## amorphous In-Ga-Zn oxide (In:Ga:Zn = 3:2:1), O atom (bonded to 2 In and 1 Zn; 3.36 Å from the defect) at an O vacancy holding one H (charge -1; as H on metal; the missing O was bonded to 2 In and 2 Ga; nearest metals Ga at 2.0 Å, In at 2.1 Å, In at 2.2 Å, Ga at 2.2 Å and In at 3.5 Å)
DFT-r2SCAN results
remark: not checked against measurements; a learned potential made the glass; metals trap two of the electrons, and in HSE06 such forms are almost never as stable as charge +1; without the cell's charged background, about 0.2 eV higher per unit of positive charge; with the core hole its sign may differ
O 1s binding energy shift without final-state effects, relative to the O average in the defect-free film: -0.35 eV
O 1s BE shift (initial state only, same atom, defective minus pristine): -0.40 eV

## a-InGaZnO4 (cooling rate 270 K/ps), O atom (bonded to 2 Ga and 2 Zn; to 2 Ga and 1 Zn without the defect; 2.56 Å from the defect) at an O vacancy holding one H (charge +1; as H on metal; the missing O was bonded to 1 In and 2 Ga; nearest metals Ga at 1.8 Å, Ga at 2.0 Å, In at 2.5 Å, In at 3.2 Å and Zn at 3.2 Å)
DFT-r2SCAN results
remark: not checked against measurements; a learned potential made the glass; includes a lasting rearrangement of the glass; without the cell's charged background, about 0.2 eV higher per unit of positive charge; with the core hole its sign may differ
O 1s binding energy shift without final-state effects, relative to the O average in the defect-free film: 0.14 eV
O 1s BE shift (initial state only, same atom, defective minus pristine): 0.55 eV

## amorphous Ga2O3, O vacancy (charge +2)
DFT-r2SCAN results
remark: not checked against measurements; a learned potential made the glass; without the cell's charged background, about 0.2 eV higher per unit of positive charge; with the core hole its sign may differ; some sites aren't minima in HSE06; some sites include a lasting rearrangement of the glass
ΔBE(O 1s) (initial state, with defect minus without for the same atoms, mean over O at r ≤ 4 Å from the defect, 16-site average): 0.22 eV
initial-state O 1s ⟨E_B(with defect) − E_B(without defect)⟩ over the same O atoms within 4 Å of the defect (minimum of 16 sites): 0.00 eV
defect-induced change in the average initial-state 1s binding energy of the same oxygen atoms within 4 Å of the defect (maximum across 16 sites): 0.46 eV

## a-InZnO (In:Zn = 1:1), O atom (bonded to 3 In and 1 Zn; 3.63 Å from the defect) at interstitial H (charge -1; as H on metal; nearest metals Zn at 1.8 Å, In at 1.9 Å, Zn at 2.0 Å, Zn at 3.0 Å and In at 3.1 Å)
DFT-r2SCAN results
remark: not checked against measurements; a learned potential made the glass; it may ionize in a larger cell; usually not the lowest form at this charge; without the cell's charged background, about 0.2 eV higher per unit of positive charge; with the core hole its sign may differ
O 1s binding energy shift without final-state effects, relative to the O average in the defect-free film: -0.49 eV
O 1s BE shift (initial state only, same atom, defective minus pristine): -0.04 eV

## amorphous Ga-Zn oxide (Ga:Zn = 1:2), O atom (bonded to 1 Ga and 3 Zn; to 1 Ga and 2 Zn without the defect; 2.95 Å from the defect) at an O vacancy (charge +2; the missing O was bonded to 2 Ga and 2 Zn; nearest metals Ga at 2.1 Å, Zn at 2.4 Å, Zn at 2.8 Å, Ga at 3.0 Å and Zn at 3.4 Å)
DFT-r2SCAN results
remark: not checked against measurements; a learned potential made the glass; includes a lasting rearrangement of the glass; without the cell's charged background, about 0.2 eV higher per unit of positive charge; with the core hole its sign may differ
O 1s binding energy shift without final-state effects, relative to the O average in the defect-free film: 0.14 eV
O 1s BE shift (initial state only, same atom, defective minus pristine): 0.82 eV

## amorphous 1:3:6 indium-gallium-zinc oxide, O atom (neighbours Ga at 1.82 Å (which has 4 O), Ga at 1.83 Å (4 O), Zn at 2.17 Å (5 O); 2.45 Å from the defect) at interstitial H (charge -1; as H on metal; nearest metals Ga at 1.6 Å, Zn at 1.9 Å, Zn at 2.6 Å, Ga at 2.7 Å and Ga at 3.1 Å)
DFT-r2SCAN results
remark: not checked against measurements; a learned potential made the glass; usually not the lowest form at this charge; without the cell's charged background, about 0.2 eV higher per unit of positive charge; with the core hole its sign may differ
O 1s binding energy shift without final-state effects, relative to the O average in the defect-free film: -0.45 eV
O 1s BE shift (initial state only, same atom, defective minus pristine): -1.08 eV

## amorphous 2:1:1 indium-gallium-zinc oxide, O atom (bonded to 1 In and 2 Ga; 3.66 Å from the defect) at an O vacancy holding one H (charge -1; as H on metal; the missing O was bonded to 1 In, 1 Ga and 1 Zn; nearest metals In at 2.2 Å, In at 2.6 Å, Ga at 3.3 Å, Zn at 3.6 Å and Ga at 3.8 Å)
DFT-r2SCAN results
remark: not checked against measurements; a learned potential made the glass; it may ionize in a larger cell; metals trap two of the electrons, and in HSE06 such forms are almost never as stable as charge +1; includes a lasting rearrangement of the glass; without the cell's charged background, about 0.2 eV higher per unit of positive charge; with the core hole its sign may differ
O 1s binding energy shift without final-state effects, relative to the O average in the defect-free film: -0.17 eV
O 1s BE shift (initial state only, same atom, defective minus pristine): -0.03 eV

## amorphous In-Ga-Zn oxide (In:Ga:Zn = 2:1:2), O atom (neighbours In at 2.07 Å (which has 5 O), Zn at 2.08 Å (4 O), In at 2.17 Å (5 O); 2.79 Å from the defect) at an O vacancy holding one H (charge +1; as H on metal; the missing O was bonded to 3 In and 1 Ga; nearest metals Ga at 1.9 Å, In at 2.2 Å, In at 2.4 Å, In at 2.5 Å and Ga at 3.4 Å)
DFT-r2SCAN results
remark: not checked against measurements; a learned potential made the glass; without the cell's charged background, about 0.2 eV higher per unit of positive charge; with the core hole its sign may differ
O 1s binding energy shift without final-state effects, relative to the O average in the defect-free film: -0.17 eV
O 1s BE shift (initial state only, same atom, defective minus pristine): 0.47 eV

## amorphous 1:4:1 indium-gallium-zinc oxide, interstitial H (charge -1)
DFT-r2SCAN results
remark: not checked against measurements; a learned potential made the glass; without the cell's charged background, about 0.2 eV higher per unit of positive charge; with the core hole its sign may differ; some sites include a lasting rearrangement of the glass; most sites probably have a lower form
ΔBE(O 1s) (initial state, with defect minus without for the same atoms, mean over O at r ≤ 4 Å from the defect, 8-site average): -0.16 eV
initial-state O 1s ⟨E_B(with defect) − E_B(without defect)⟩ over the same O atoms within 4 Å of the defect (minimum of 8 sites): -0.26 eV
defect-induced change in the average initial-state 1s binding energy of the same oxygen atoms within 4 Å of the defect (maximum across 8 sites): 0.03 eV

## amorphous In-Ga-Zn oxide (In:Ga:Zn = 1:1:4), O atom (bonded to 2 Ga and 2 Zn; 3.79 Å from the defect) at interstitial H (charge +1; as a hydroxyl; nearest metals Zn at 2.3 Å, Ga at 2.4 Å, Ga at 2.7 Å, Zn at 2.8 Å and Zn at 3.2 Å)
DFT-r2SCAN results
remark: not checked against measurements; a learned potential made the glass; includes a lasting rearrangement of the glass; without the cell's charged background, about 0.2 eV higher per unit of positive charge; with the core hole its sign may differ
O 1s binding energy shift without final-state effects, relative to the O average in the defect-free film: 0.41 eV
O 1s BE shift (initial state only, same atom, defective minus pristine): -0.05 eV

## amorphous In-Ga oxide (In:Ga = 1:5), O atom (bonded to 3 Ga; 3.00 Å from the defect) at interstitial H (charge -1; as a hydroxyl; nearest metals Ga at 2.6 Å, Ga at 2.6 Å, Ga at 2.7 Å, Ga at 2.8 Å and Ga at 2.8 Å)
DFT-r2SCAN results
remark: not checked against measurements; a learned potential made the glass; metals trap two of the electrons, and in HSE06 such forms are almost never as stable as charge +1; includes a lasting rearrangement of the glass; without the cell's charged background, about 0.2 eV higher per unit of positive charge; with the core hole its sign may differ
O 1s binding energy shift without final-state effects, relative to the O average in the defect-free film: 0.42 eV
O 1s BE shift (initial state only, same atom, defective minus pristine): -0.34 eV

## amorphous 2:2:1 indium-gallium-zinc oxide, O atom (bonded to 2 Ga and 1 Zn; 3.84 Å from the defect) at interstitial H (charge +1; as a hydroxyl; nearest metals Ga at 2.4 Å, In at 2.6 Å, In at 2.7 Å, In at 3.0 Å and Ga at 3.3 Å)
DFT-r2SCAN results
remark: not checked against measurements; a learned potential made the glass; includes a lasting rearrangement of the glass; without the cell's charged background, about 0.2 eV higher per unit of positive charge; with the core hole its sign may differ
O 1s binding energy shift without final-state effects, relative to the O average in the defect-free film: 0.26 eV
O 1s BE shift (initial state only, same atom, defective minus pristine): -0.04 eV